Relaxed structures from a DFT study of Si on Hf's site next to a vacancy of O in HfZrO4 (Pc); polar orthorhombic phase, Hf and Zr in alternate (001) planes, at a 3-fold site of O

They can include metastable forms, forms that only their symmetry keeps from distorting, and reference structures, such as a clean host or a free molecule. Many lattices were held, and may come from another functional. Learned potentials proposed many of the starting structures, and made any amorphous part.

A supercell with the defect (15 Hf, 63 O, 1 Si and 16 Zr atoms, charge -2), relaxed in r2SCAN:
95
Lattice="10.5309 0 -0.0159 -0.0154 5.0511 10.1562 5.2654 -10.1022 -0.008" pbc="T T T"
Hf 5.444 -8.932 0.006
Hf 13.387 -6.243 -0.013
Hf 5.445 -3.841 0.016
O 11.957 -5.23 1.214
O 9.322 -4.826 1.226
O 6.68 -0.16 1.206
O 4.066 0.203 1.233
O 6.709 -5.24 1.275
O 4.071 -4.885 1.269
O 1.427 -0.207 1.264
O 9.301 0.187 1.265
O 5.938 -7.943 1.829
O 11.219 -7.942 1.794
O 8.612 -7.194 1.841
O 13.825 -7.223 1.84
O 5.968 -2.891 1.849
O 11.205 -2.895 1.793
O 3.343 -2.207 1.756
O 8.565 -2.175 1.801
Zr 10.417 -6.194 2.383
Zr 5.11 -6.24 2.546
Zr 13.012 -3.841 2.515
Zr 10.357 -1.191 2.53
Zr 7.735 -3.882 2.575
Zr 5.109 -1.134 2.613
Zr 7.675 1.125 2.557
Zr 2.489 1.17 2.551
O 6.649 -0.351 3.714
O 3.691 -0.008 3.684
O 6.481 -5.25 3.813
O 11.761 -5.26 3.765
O 9.183 -5.046 3.798
O 3.862 -4.838 3.819
O 1.154 -0.169 3.817
O 9.124 0.235 3.827
O 12.42 -2.864 4.324
O 9.778 -2.236 4.33
O 15.028 -7.24 4.358
O 7.229 -2.946 4.432
O 4.56 -2.219 4.388
O 1.946 2.189 4.4
O 12.235 -7.793 4.456
Hf 13.364 -6.159 5.077
Hf 5.457 -3.892 5.085
Hf 10.7 -3.919 5.059
Hf 2.8 -1.156 5.086
Hf 8.027 -1.145 5.067
Hf 10.69 1.171 5.058
Hf 8.156 -6.258 5.177
Si 5.402 2.386 5.219
O 6.673 -5.286 6.333
O 12.007 -5.142 6.328
O 14.604 -4.884 6.33
O 11.872 -0.22 6.304
O 9.288 0.201 6.311
O 9.213 -4.677 6.354
O 6.72 -0.311 6.412
O 3.901 0.157 6.373
O 5.925 -2.908 6.914
O 11.208 -2.877 6.885
O 3.337 -2.204 6.877
O 5.88 2.1 6.85
O 11.189 2.136 6.894
O 8.548 2.885 6.883
O 8.578 -2.13 6.959
O 3.252 2.928 6.998
Zr 10.338 -6.161 7.52
Zr 5.094 -1.089 7.528
Zr 15.638 -6.253 7.6
Zr 7.695 -3.838 7.608
Zr 13.026 -3.837 7.632
Zr 10.344 -1.187 7.593
Zr 2.472 1.126 7.589
Zr 7.689 1.132 7.563
O 6.481 -5.238 8.892
O 11.767 -5.238 8.857
O 14.391 -4.868 8.889
O 9.125 -4.834 8.875
O 6.468 -0.181 8.922
O 11.769 -0.194 8.863
O 3.865 0.199 8.916
O 9.109 0.204 8.869
O 12.431 -2.853 9.439
O 4.534 -2.201 9.448
O 7.156 2.191 9.413
O 4.543 2.865 9.426
O 9.795 2.871 9.44
O 7.176 -2.866 9.496
O 9.819 -2.151 9.489
O 1.893 2.194 9.455
Hf 10.689 -3.898 10.111
Hf 8.052 -1.156 10.141
Hf 10.71 1.19 10.099
Hf 2.829 3.875 10.135
Hf 8.043 3.872 10.13

A supercell with the defect (15 Hf, 63 O, 1 Si and 16 Zr atoms, charge -2), relaxed in HSE06:
95
Lattice="10.5309 0 -0.0159 -0.0154 5.0511 10.1562 5.2654 -10.1022 -0.008" pbc="T T T"
Hf 5.445 -8.929 0.012
Hf 13.388 -6.252 -0.002
Hf 8.067 -6.213 -0.007
Hf 5.443 -3.836 0.023
O 11.966 -5.223 1.221
O 9.338 -4.84 1.229
O 6.696 -0.145 1.206
O 4.082 0.189 1.241
O 6.723 -5.227 1.28
O 4.082 -4.896 1.276
O 1.441 -0.192 1.268
O 9.315 0.174 1.27
O 3.352 -2.222 1.747
O 5.951 -7.925 1.815
O 11.23 -7.927 1.785
O 8.626 -7.209 1.829
O 13.837 -7.24 1.826
O 5.978 -2.875 1.836
O 11.217 -2.879 1.778
O 8.576 -2.188 1.788
Zr 10.418 -6.192 2.388
Zr 13.006 -3.837 2.525
Zr 10.354 -1.194 2.539
Zr 5.108 -6.241 2.554
Zr 7.73 -3.876 2.58
Zr 5.104 -1.139 2.623
Zr 7.673 1.124 2.561
Zr 2.486 1.172 2.561
O 6.64 -0.342 3.71
O 3.671 -0.025 3.682
O 6.46 -5.231 3.807
O 11.743 -5.241 3.764
O 9.167 -5.054 3.797
O 3.844 -4.848 3.821
O 1.136 -0.153 3.815
O 9.109 0.226 3.829
O 15.021 -7.247 4.343
O 12.409 -2.853 4.309
O 9.769 -2.245 4.314
O 7.204 -7.901 4.375
O 12.226 -7.768 4.44
O 7.217 -2.935 4.415
O 4.553 -2.229 4.373
Hf 13.367 -6.161 5.088
Hf 5.455 -3.888 5.093
Hf 10.695 -3.916 5.068
Hf 2.798 -1.162 5.098
Hf 8.018 -1.145 5.072
Hf 10.685 1.175 5.065
Hf 8.162 -6.263 5.187
Si 5.403 2.42 5.219
O 6.687 -5.277 6.336
O 12.016 -5.132 6.332
O 14.618 -4.899 6.335
O 11.876 -0.212 6.308
O 9.292 0.194 6.316
O 9.218 -4.682 6.366
O 6.726 -0.309 6.428
O 3.898 0.135 6.391
O 5.896 2.115 6.837
O 5.939 -2.898 6.903
O 11.217 -2.863 6.872
O 3.35 -2.229 6.863
O 8.588 -2.143 6.943
O 0.672 2.15 6.897
O 8.56 2.869 6.871
O 3.268 2.907 6.982
Zr 10.336 -6.162 7.521
Zr 5.091 -1.096 7.539
Zr 15.639 -6.258 7.606
Zr 7.697 -3.836 7.613
Zr 13.022 -3.837 7.64
Zr 10.339 -1.191 7.597
Zr 2.472 1.121 7.596
Zr 7.685 1.131 7.571
O 6.467 -5.227 8.891
O 11.752 -5.225 8.856
O 14.377 -4.88 8.889
O 9.111 -4.847 8.88
O 6.452 -0.168 8.925
O 11.751 -0.181 8.862
O 3.849 0.185 8.922
O 9.092 0.189 8.87
O 12.423 -2.842 9.423
O 4.525 -2.213 9.433
O 1.886 2.202 9.44
O 7.149 2.2 9.401
O 4.535 2.855 9.415
O 9.788 2.86 9.423
O 7.168 -2.855 9.479
O 9.81 -2.164 9.471
Hf 10.686 -3.895 10.118
Hf 10.711 1.196 10.104
Hf 2.83 3.868 10.144
Hf 8.043 3.866 10.136

A supercell with the defect (15 Hf, 63 O, 1 Si and 16 Zr atoms, charge -2), relaxed in PBEsol:
95
Lattice="10.5309 0 -0.0159 -0.0154 5.0511 10.1562 5.2654 -10.1022 -0.008" pbc="T T T"
Hf 5.443 -8.933 0.006
Hf 13.391 -6.244 -0.015
Hf 5.446 -3.837 0.016
O 11.958 -5.227 1.218
O 9.319 -4.821 1.229
O 6.679 -0.156 1.213
O 4.066 0.202 1.24
O 6.708 -5.239 1.286
O 4.071 -4.885 1.275
O 1.427 -0.206 1.271
O 9.301 0.185 1.272
O 5.942 -7.939 1.824
O 11.222 -7.937 1.793
O 8.618 -7.197 1.835
O 13.832 -7.23 1.832
O 5.972 -2.886 1.846
O 11.211 -2.891 1.786
O 3.348 -2.211 1.751
O 8.568 -2.178 1.799
Zr 10.414 -6.187 2.374
Zr 5.107 -6.24 2.545
Zr 13.009 -3.842 2.515
Zr 10.352 -1.193 2.53
Zr 2.486 1.169 2.549
Zr 7.731 -3.882 2.576
Zr 5.107 -1.131 2.61
Zr 7.672 1.124 2.559
O 6.648 -0.356 3.716
O 3.694 -0.001 3.688
O 6.477 -5.252 3.819
O 11.756 -5.267 3.766
O 9.181 -5.05 3.797
O 3.857 -4.841 3.821
O 1.156 -0.174 3.819
O 9.124 0.232 3.831
O 12.419 -2.871 4.319
O 9.777 -2.24 4.324
O 7.21 -7.914 4.381
O 12.24 -7.806 4.441
O 15.027 -7.241 4.35
O 7.227 -2.949 4.427
O 4.556 -2.218 4.376
Hf 13.358 -6.166 5.076
Hf 5.451 -3.891 5.084
Hf 10.698 -3.93 5.059
Hf 2.799 -1.158 5.083
Hf 8.03 -1.147 5.066
Hf 10.691 1.17 5.056
Hf 8.148 -6.255 5.174
Si 5.395 2.394 5.216
O 6.67 -5.285 6.341
O 12.003 -5.144 6.341
O 14.6 -4.885 6.336
O 11.872 -0.22 6.31
O 9.289 0.2 6.318
O 9.209 -4.676 6.364
O 6.721 -0.31 6.424
O 3.903 0.157 6.377
O 5.927 -2.902 6.909
O 11.211 -2.875 6.882
O 3.345 -2.209 6.87
O 0.667 2.142 6.903
O 5.891 2.119 6.857
O 8.558 2.877 6.878
O 8.58 -2.135 6.956
O 3.267 2.917 6.981
Zr 10.333 -6.148 7.525
Zr 5.092 -1.085 7.531
Zr 15.632 -6.252 7.597
Zr 7.685 -3.839 7.608
Zr 13.022 -3.834 7.632
Zr 10.339 -1.187 7.591
Zr 2.468 1.123 7.586
Zr 7.686 1.133 7.566
O 6.477 -5.238 8.895
O 11.763 -5.238 8.863
O 14.387 -4.867 8.892
O 9.122 -4.832 8.879
O 6.466 -0.182 8.93
O 11.768 -0.195 8.864
O 3.865 0.202 8.917
O 9.108 0.204 8.871
O 12.431 -2.854 9.434
O 4.534 -2.2 9.436
O 1.894 2.194 9.444
O 7.158 2.189 9.41
O 4.543 2.87 9.415
O 9.794 2.873 9.433
O 7.175 -2.867 9.489
O 9.819 -2.147 9.484
Hf 10.689 -3.894 10.112
Hf 8.052 -1.155 10.14
Hf 10.713 1.192 10.094
Hf 2.829 3.875 10.135
Hf 8.043 3.873 10.131

A supercell with the defect (15 Hf, 63 O, 1 Si and 16 Zr atoms, charge -2), relaxed in RPBE:
95
Lattice="10.5309 0 -0.0159 -0.0154 5.0511 10.1562 5.2654 -10.1022 -0.008" pbc="T T T"
Hf 5.443 -8.934 0.002
Hf 5.448 -3.842 0.009
O 11.945 -5.242 1.213
O 9.305 -4.815 1.227
O 6.661 -0.178 1.208
O 4.049 0.215 1.23
O 6.692 -5.254 1.271
O 4.056 -4.872 1.265
O 1.413 -0.222 1.265
O 9.284 0.198 1.264
O 11.202 -7.962 1.817
O 11.196 -2.906 1.812
O 3.335 -2.193 1.778
O 8.558 -2.169 1.818
O 5.927 -7.958 1.853
O 8.598 -7.186 1.862
O 13.812 -7.214 1.861
O 5.961 -2.902 1.867
Zr 10.41 -6.202 2.379
Zr 5.105 -6.24 2.538
Zr 13.009 -3.842 2.507
Zr 10.353 -1.19 2.522
Zr 2.494 1.164 2.545
Zr 7.732 -3.89 2.566
Zr 5.11 -1.124 2.602
Zr 7.668 1.122 2.553
O 6.647 -0.355 3.715
O 3.734 0.039 3.695
O 6.495 -5.274 3.807
O 11.766 -5.287 3.762
O 9.197 -5.038 3.793
O 3.869 -4.831 3.81
O 1.177 -0.191 3.81
O 9.134 0.247 3.819
O 12.441 -2.886 4.34
O 9.798 -2.218 4.346
O 15.039 -7.229 4.372
O 7.249 -2.966 4.442
O 4.576 -2.2 4.397
O 1.962 2.166 4.416
O 12.228 -7.828 4.465
Hf 13.353 -6.169 5.066
Hf 5.457 -3.899 5.073
Hf 10.702 -3.926 5.052
Hf 2.812 -1.147 5.069
Hf 8.03 -1.147 5.06
Hf 10.699 1.169 5.05
Hf 8.17 -6.266 5.165
Si 5.377 2.389 5.219
O 6.659 -5.3 6.329
O 11.998 -5.151 6.334
O 14.587 -4.869 6.327
O 11.87 -0.232 6.303
O 3.915 0.19 6.348
O 9.281 0.21 6.309
O 9.203 -4.665 6.351
O 6.702 -0.302 6.391
O 5.913 -2.911 6.927
O 11.199 -2.888 6.911
O 3.326 -2.175 6.898
O 5.865 2.1 6.865
O 11.182 2.125 6.914
O 8.54 2.891 6.899
O 8.565 -2.117 6.987
O 3.248 2.938 7.013
Zr 10.339 -6.149 7.515
Zr 5.094 -1.077 7.513
Zr 15.632 -6.25 7.588
Zr 7.684 -3.841 7.6
Zr 13.028 -3.833 7.622
Zr 10.346 -1.183 7.586
Zr 2.475 1.124 7.576
Zr 7.686 1.129 7.551
O 6.49 -5.253 8.885
O 11.78 -5.252 8.851
O 14.402 -4.853 8.881
O 9.133 -4.818 8.866
O 6.48 -0.196 8.909
O 11.785 -0.213 8.856
O 3.88 0.215 8.9
O 9.122 0.221 8.86
O 7.174 2.171 9.421
O 4.562 2.887 9.439
O 7.194 -2.888 9.512
O 12.452 -2.875 9.458
O 4.554 -2.18 9.46
O 9.841 -2.127 9.51
O 1.915 2.17 9.47
O 9.814 2.891 9.454
Hf 10.69 -3.898 10.102
Hf 8.054 -1.155 10.131
Hf 13.374 -1.188 10.133
Hf 10.711 1.185 10.091
Hf 2.827 3.877 10.127
Hf 8.045 3.873 10.123
